Computed values

Task: estimate the r²SCAN result for interstitial F in amorphous In-Zn oxide (In:Zn = 2:1) (charge -1, as a fluoride ion, with F bonded to Zn at 1.98 Å, Zn at 1.98 Å, In at 2.46 Å) (remark: a learned potential made the glass).
Answer: highest harmonic vibrational frequency of the defect atoms (host fixed) 418 cm-1 and AIM charge q(F) of that atom -0.79 e

Task: estimate the ωB97M(2) with measured sublimation enthalpies and rev-vdW-DF2's formation energy of the solid result for the reaction Ru(EtCp)2(g) + SiCl4(g) + H2(g) → RuSi(s) + 2 cyclo[C(CHCH3)CHCHCHCH](g) + 4 HCl(g) (remark: the same calculation in ωB97M-V missed its lab check).
Answer: enthalpy of reaction at 298 K 5.00 eV

Q: What does GGA-PBEsol give for wurtzite-structure AlN with 33.3% of its cation sites occupied by Sc ((0001) growth plane, +2% biaxial strain, one quasi-random Al32Sc16N48 simulation cell, free of domain walls) (remark: not checked against measurements)?
A: The elastic stiffness coefficient c11 (Voigt notation) is 284 GPa, the elastic stiffness coefficient c12 (Voigt notation) is 141 GPa, the elastic stiffness coefficient c13 (Voigt notation) is 131 GPa, the elastic stiffness coefficient c33 (Voigt notation) is 136 GPa and the elastic stiffness coefficient c44 (Voigt notation) is 114 GPa.

Task: estimate the r²SCAN result for an In atom (with a share of the trapped electrons; neighbours O at 2.08, 2.12, 2.17 and 2.17 Å; nearest metal Ga at 2.77 Å; 2.55 Å from the defect) at an O vacancy holding one H (charge -1; as H on metal; the missing O was bonded to 1 In and 2 Zn; nearest metals Zn at 1.9 Å, Zn at 1.9 Å, In at 2.5 Å, Zn at 3.0 Å and Ga at 3.1 Å) in amorphous 1:1:4 indium-gallium-zinc oxide (remark: such values missed their lab check, which had only other elements; a learned potential made the glass; metals trap two of the electrons, and in HSE06 such forms are almost never as stable as charge +1; includes a lasting rearrangement of the glass).
Answer: ¹¹⁵In nuclear quadrupole coupling constant (C_Q) 159 MHz and quadrupole asymmetry parameter η 0.13

Q: What does GGA-PBEsol give for tetragonal (P42/nmc) Hf0.5Zr0.5O2 doped with La on 6.25% of the cation sites, with compensating vacancies on 1.56% and uncompensated vacancies on 3.12% of the O sites (fully relaxed Hf15Zr15La2O61 supercell, one special quasi-random structure) (remark: not checked against measurements; the tetragonal cell is distorted, and is tetragonal only on average)?
A: The shortest axis of the pseudocubic unit cell is 5.099 angstrom, the middle pseudocubic lattice parameter is 5.105 angstrom and the max(apc, bpc, cpc) is 5.176 angstrom.

Task: estimate the RPBE//r2SCAN+rVV10 result for the reaction La* + 3 F* + 2 NH3(g) → La vacancy + LaF3(NH3)2(g) at a top La atom (originally bonded to 9 F) on LaF3(0001) facet (periodic surface cell, 1.33 nm² in area) (remark: not checked against measurements).
Answer: net reaction energy per atom removed 1.72 eV

Q: What does RPBE//rev-vdW-DF2 give for the reaction Rh(chd)* → Rh* + chd* on Rh(211) (chd: 1,3-cyclohexadiene)?
A: The reaction barrier measured from the adsorbed reactant is 0.91 eV.

Task: estimate the LDA result for anatase TiO2:Hf (1 Hf_Ti per 8 f.u.) ((001) film at +2% biaxial strain, space group P2, the ideal anatase cell's axes a ≤ b, single domain at 0 K and fixed strain) (remark: the same calculation in r2SCAN+rVV10 missed its lab check; the cell is polar, so this may be a frozen ferroelectric's response).
Answer: ΔD/(ε0 ΔE) normal to the film between E = ±1 MV/cm 29.2, out-of-plane polarization change ΔP⊥ under an applied field of 1 MV/cm 2.50 μC cm⁻² and stored energy density at an out-of-plane field of 1 MV/cm 1.25 J/cm³

Task: estimate the HSE result for N_O in an MIM capacitor (orthorhombic Hf0.5Zr0.5O2 insulator, TiN(111) electrodes) (site coordinated to 3 Ti and 1 Zr, 1.1 Å from the electrode's surface plane at interface 1, 6.3×10¹³ cm⁻²) (remark: one site in one model; run without spin).
Answer: Bader electrons gained by the electrode from the defect -0.09 and Bader charge on N -1.71 e

Task: estimate the HSE06 ΔSCF result for an Al atom (bonded to 4 O at 1.77 to 1.81 Å; 5.6 Å into the amorphous Al2O3 from the interface) in a stack of amorphous Al2O3 on the (11-20) surface of ZnO (remark: atoms' shifts narrowly missed their lab check; one small model of the interface; the frozen core made Al's shifts 12% off in test molecules).
Answer: Al 2p binding energy shift relative to the average inside the amorphous Al2O3 0.36 eV

Q: What does ωB97X-D3(BJ) give for the oxidative addition reaction IrCl(CO)3 + Si2H6 → Ir(SiH3)2Cl(CO)3 in the gas phase?
A: The entropy change of the reaction at 298 K and 1 bar is -165.6 J/(mol K) and the ZPE contribution to the enthalpy of reaction is 8.4 kJ mol⁻¹.

Task: estimate the r²SCAN result for o-Hf0.5Zr0.5O2 (Pca2₁, polar) ((011) film, -3% biaxial strain, one Hf16Zr16O64 SQS) (remark: not checked against measurements).
Answer: mean static dielectric constant at fixed strain 22.6, low-frequency dielectric constant along the growth direction at constant strain 24.5, average ion-clamped dielectric constant ε∞ 4.90, ε11^S (static, a = long axis) 18.8, static relative permittivity εr along the b axis at constant strain 24.6 and clamped static relative permittivity along the polar axis c 24.3

Task: estimate the DD-RSH-CAM result for Ba on W's site in 2H-WS2 (P63/mmc) (remark: not converged with the cell's size).
Answer: ZPL position for hole capture by a center of charge -2 1.20 eV

Q: What does HSE give for Pt on Ga's site in wurtzite GaN (P63mc)?
A: The shortest Pt–N separation, defect charge +2 is 1.96 angstrom, the Pt displacement from the ideal lattice site, charge state +2 is 0.08 angstrom, the shortest Pt–N separation, defect charge +1 is 2.01 angstrom, the Pt displacement from the ideal lattice site, charge state +1 is 0.03 angstrom, the shortest Pt–N separation, defect charge 0 is 2.09 angstrom and the Pt displacement from the ideal lattice site, charge state 0 is 0.02 angstrom.

Task: estimate the HSE06+D3(BJ)//r2SCAN+rVV10 result for W_4/α-cristobalite SiO2(101), Cl coverage 4.9 per nm² (most stable cluster geometry obtained, surface reaction not included) (remark: the same calculation in r2SCAN+rVV10 missed its lab check; may include a change of the surface itself; rests on an intact structure that is metastable against reacting with the surface).
Answer: cluster binding energy per atom vs. separated adatoms on the surface (positive = bound) 3.19 eV, mean adsorption energy per atom relative to free atoms (positive = exothermic) 3.65 eV and energy to split into supported clusters of 2 and 2 atoms 6.05 eV

Q: What does LDA on r2SCAN+rVV10 geometries give for a free-standing rhombohedral (R3) HfO2(111) slab with 5 cation layers (indexed on a 5.1 × 5.1 × 5.1 Å cell, with 1 × (OH⁻ added on the positive face and H⁺ added on the negative face) per 44 Å² cell, faces named by its polarization as cut) (remark: not checked against measurements; the film left that phase as it relaxed, and what it became depends on the search; rough, as the bare film leaves this phase)?
A: The reaction energy relative to the bare film per pair of charges added to the surfaces, with uptake of H2O (negative if favorable) is -2.718 eV.

Task: estimate the harmonic transition-state theory on rev-vdW-DF2 result for splitting of chemisorbed C2H5 into adsorbed C2H4 and a hydrogen adatom on Si-terminated NiSi2(111) (remark: this method missed its lab check on barriers).
Answer: log10 k_fwd (s⁻¹) at 200 °C -4.1, log10 k_fwd (s⁻¹) at 300 °C -1.1, log10 k_fwd (s⁻¹) at 400 °C 1.1 and log10 kb (s⁻¹ per site, unit coverages) at 300 °C 3.7

Q: What does r²SCAN give for an O atom (bonded to 2 In and 1 Ga; to 3 In without the defect; 2.27 Å from the defect) at an O vacancy (charge +2; the missing O was bonded to 1 In and 2 Ga; nearest metals Ga at 2.0 Å, Ga at 2.1 Å, In at 2.2 Å, Ga at 3.2 Å and In at 3.2 Å) in In-Ga-O in the amorphous phase (In:Ga at. ratio 3:1) (remark: not checked against measurements; a learned potential made the glass; without the cell's charged background, about 0.2 eV higher per unit of positive charge; with the core hole its sign may differ)?
A: The initial-state chemical shift of the O 1s binding energy from its mean in the defect-free film is -0.05 eV and the O 1s binding energy shift in the initial-state approximation, relative to the same atom without the defect is 0.43 eV.

Q: What does RPBE//r2SCAN+rVV10 give for the reaction H2S(g) → SH* + H* (dissociative adsorption; SH goes to the In atom and H to the P atom) at the two atoms of one dimer (bare In and bare P) on pristine mixed-dimer-terminated InP(001)-2×4 (slab model with a 2.77 nm² lateral cell) (remark: not checked against measurements)?
A: The ΔE_ads before reaction (negative if bound) is -0.06 eV and the energy change on going from the separated reactants to the product is -0.77 eV.

Task: estimate the rev-vdW-DF2 result for Nb(CH3)2(ads) on NbSi2(10-12) with Si termination (remark: a bond is so stretched that an adsorbate may be little more than its pieces).
Answer: closest Nb(ads)–Si(surf) contact 2.52 angstrom, minimum Nb-Nb bond length between adsorbate and surface 2.78 angstrom, closest C(ads)–Si(surf) contact 1.94 angstrom, closest C(ads)–Nb(surf) contact 2.56 angstrom, longest carbon-hydrogen bond length in the adsorbate 1.12 angstrom and Nb–C bond length in the adsorbate 2.30 angstrom

Task: estimate the ωB97M(2)//PBE0-D3(BJ) result for the gas-phase reaction Sc(OEt)3 + NH3 → Sc(NH2)(OEt)2 + EtOH (remark: not checked against measurements; the saddle lies below the separated products; the reactants first form a complex; the barrier from the reactants' complex may be much higher).
Answer: HTS − ΣH(separated reactants) at 298 K, one step -26.5 kJ mol⁻¹

Q: What does optB88-vdW//rev-vdW-DF2 give for Mo(OH)Cl4* → MoOCl4* + H* on Mo(321) (remark: the same calculation in rev-vdW-DF2 missed its lab check)?
A: The reaction barrier measured from the adsorbed reactant is 0.86 eV.

Q: What does HSE06 + transition-state theory with a kT/h prefactor give for a regular Si-O bond near the interface of SiO2 on Si(001) (0.7 Å into the amorphous SiO2 from interface 1, total charge 0, reaction: among the atoms of Si-O + H2O, a step that breaks O-H and forms Si-O and O-H) (remark: one path at one site in one model; a more direct path may be much lower; the reactants have a lower arrangement; not checked against measurements)?
A: The order of magnitude, log10(k/s⁻¹), of the forward rate with zero-point vibrational energy correction at 125 °C is 0.9 and the order of magnitude, log10(k/s⁻¹), of the forward rate with zero-point vibrational energy correction at 400 °C is 6.0.

Q: What does HSE06 on r2SCAN geometries give for a Ga atom (neighbours O at 1.82, 1.87 and 1.89 Å; H at 1.58 Å; nearest metal Zn at 2.86 Å; 1.58 Å from the defect) at an O vacancy holding one H (charge 0; as H on metal; the missing O was bonded to 2 Ga and 1 Zn; nearest metals Ga at 1.6 Å, Zn at 2.1 Å, Ga at 2.3 Å, Ga at 3.1 Å and Zn at 3.1 Å) in amorphous In-Ga-Zn oxide (In:Ga:Zn = 1:2:1) (remark: a learned potential made the glass; this form is never the stable one in HSE06)?
A: The local s spin magnetization inside the PAW sphere is 0.003 electrons, the atomic p spin population (PAW sphere) is 0.008 electrons and the net spin of d character in the atom's projector augmented-wave sphere is 0.001 electrons.

Task: estimate the one-shot HSE06 on r2SCAN+rVV10 orbitals and geometries result for a free-standing (101) film of 8 cation layers cut from polar orthorhombic (Pca21) ZrO2 (polar axis c, with 1 × (NH2⁻ added on the positive face and H⁺ added on the negative face) per 37 Å² cell) (remark: not checked against measurements; sensitive to the arrangement of H).
Answer: change in ionization potential relative to the bare film (from the bulk VBM, averaged over both surfaces) -0.53 eV

Q: What does B2GP-PLYP-D3(BJ)//ωB97X-D3(BJ) give for O⁺ fragment ion production via e⁻ + WO(OH) → W(OH) + O⁺ + 2e⁻ in the gas phase (remark: not checked against measurements; a ground state's spin is unsure)?
A: The thermochemical reaction threshold ΔE(0 K) is 21.46 eV.

Task: estimate the HSE result for a Co atom occupying a Si lattice site in 3C-SiC (F-43m) (each chemical potential set to the energy per atom of the pure element) (remark: a hybrid suits this metal reservoir poorly; not checked against measurements).
Answer: midgap formation energy 4.15 eV, ground-state defect charge for EF − EV = Eg/2 0.00 e, formation energy at the VBM for charge state +1 3.15 eV, formation energy at the VBM for charge state 0 4.15 eV, formation energy at the VBM for charge state -1 5.43 eV and formation energy at the VBM for charge state -2 7.37 eV

Q: What does r²SCAN give for an O vacancy in amorphous In-Ga-Zn oxide (In:Ga:Zn = 3:1:1) (168-atom sample no. 3, Fermi level at the conduction band minimum, against ½O2) (remark: a learned potential made the glass; not checked against measurements; the neutral vacancy may ionise in a larger cell)?
A: The formation energy of the energetically most favourable site, charge 0 is 2.38 eV.

Q: What does r2SCAN on HSE06 geometries give for a vacancy of O in rutile TiO2 (P42/mnm) (charge 0, spin 1, about C1 symmetry, nucleus: O with 3 Ti at 1.87 to 2.03 Å, 2.03 Å from the atom with the most spin, the lower in isotropic coupling's size of 2 such) (remark: in a test radical the isotropic part was over 25% off the all-electron value)?
A: The isotropic ¹⁷O HFCC is 1.79 MHz and the axial component of the ¹⁷O hyperfine tensor, (A∥ − A_iso)/2 is -0.91 MHz.

Q: What does GGA-PBEsol give for Cl-doped Σ3 (111)[1-10] symmetric tilt grain boundary of fcc Cu (0.66 nm² per solute atom) (remark: only its sign in r2SCAN was checked against measurements)?
A: The Δ(2γ_int) per solute atom in the Rice-Wang model, solute at its most stable site on either fracture surface (negative = embrittling) is -3.58 eV.

Task: estimate the r2SCAN+rVV10 result for a shorted FeCAP made of (001)-oriented Pca21 Hf0.5Zr0.5O2 and Mo(110) electrodes (8 cation planes thick, ordered alloy, bcc Mo strained to fit the film, abrupt single-domain model, polarization counted from cubic fluorite, with Ti in place of all the outermost cations at its top interface, polarized away from the top interface, planes counted from the interface that the polarization points away from) (remark: not checked against measurements).
Answer: average Bader charge of the cations in cation plane 1 2.09 e, average Bader charge of the cations in cation plane 2 2.66 e, average Bader charge of the cations in cation plane 3 2.67 e, average Bader charge of the cations in cation plane 4 2.67 e, average Bader charge of the cations in cation plane 5 2.67 e and average Bader charge of the cations in cation plane 6 2.67 e

Q: What does rev-vdW-DF2//r2SCAN+rVV10 give for the reaction [C4H9S]* + Zr(NMe2)4 → NMe2* + [C4H9S]Zr(NMe2)3 (Zr(NMe2)4 = tetrakis(dimethylamido)zirconium) at a full inhibitor layer of butanethiol (bound by BuSH → C4H9S* + ½ H2; 5.6 per nm²) on bare TiN(100) (1.78 nm² cell) (remark: not checked against measurements; from a constrained structure, not a true saddle; the reference layer relaxed to a lower form)?
A: The transition-state energy relative to the separated reactants is 6.25 eV and the activation energy from the adsorbed state is 6.73 eV.